Simulation summary

Formula	Space group	Case	Method	Result	measured
CdCuO$_2$	P$\bar{4}$m2	-	SevenNet-l3i5 (machine-learned potential)	G$_H$ 27.15 GPa; Young's modulus E in the Hill approximation 73.38 GPa; stiffness matrix element C11 212.4 GPa; stiffness matrix element C12 162.8 GPa; stiffness matrix element C13 53.04 GPa; stiffness matrix element C33 51.75 GPa	-
Ge	I4/mmm	-	GFN1-xTB (tight binding)	G$_H$ 26.72 GPa; Young's modulus E in the Hill approximation 70.54 GPa; stiffness matrix element C11 94.48 GPa; stiffness matrix element C12 49.35 GPa; stiffness matrix element C13 46.92 GPa; stiffness matrix element C33 113.4 GPa	Ge (Fd-3m): shear modulus 55 GPa (polycrystal, 298 K), Young's modulus 131.7 GPa (298 K)
Y3Si2Cl	P-3m1	-	PET-OMAD-S (machine-learned potential)	G$_H$ 34.59 GPa; Young's modulus E in the Hill approximation 86.14 GPa; stiffness matrix element C11 95.71 GPa; stiffness matrix element C12 35.77 GPa; stiffness matrix element C13 36.87 GPa; stiffness matrix element C33 96.62 GPa	-
ordered Cs$_{0.5}$Rb$_{0.5}$Cl$_{0.5}$I$_{0.5}$	P4mm	-	MACE-MPA-0 (machine-learned potential)	G$_H$ 4.01 GPa; Young's modulus E in the Hill approximation 10.17 GPa; stiffness matrix element C11 18.99 GPa; stiffness matrix element C12 10.93 GPa; stiffness matrix element C13 3.54 GPa; stiffness matrix element C33 6.33 GPa	-
InGaAlAs$_3$	P6$_3$mc	-	PET-OMat-S (machine-learned potential)	G$_H$ 32.16 GPa; Young's modulus E in the Hill approximation 81.25 GPa; stiffness matrix element C11 102.6 GPa; stiffness matrix element C12 39.94 GPa; stiffness matrix element C13 27.21 GPa; stiffness matrix element C33 120.8 GPa	-
HfZr4C2O3	R-3m	-	SevenNet-0 (machine-learned potential)	G$_H$ 43.33 GPa; Young's modulus E in the Hill approximation 121.2 GPa; stiffness matrix element C11 305.2 GPa; stiffness matrix element C12 185.7 GPa; stiffness matrix element C13 149.5 GPa; stiffness matrix element C33 235.7 GPa	-
Rb$_4$ZrSe$_4$	P$\bar{4}$3m	using the Rb$_4$TiSe$_4$ cell parameters	MACE-MPA-0 (machine-learned potential)	G$_H$ 7.39 GPa; Young's modulus E in the Hill approximation 19.53 GPa; stiffness matrix element C11 34.52 GPa; stiffness matrix element C12 10.12 GPa; stiffness matrix element C44 5.22 GPa	-
ScBa$_2$TaO$_6$	Amm2	-	MACE-MPA-0 (machine-learned potential)	G$_H$ 77.47 GPa; Young's modulus E in the Hill approximation 192.6 GPa; isotropic Poisson ratio (VRH) 0.243; speed of sound (longitudinal, polycrystalline) 5.791 km/s; v$_t$ (polycrystal) 3.376 km/s; Debye temperature from elastic wave velocities 456.4 K	-